crystal & space group & theory & calculated bandgap [eV] \\
\hline
rubidium monouranate (Rb2UO4) & I4/mmm & r²SCAN & 2.16 \\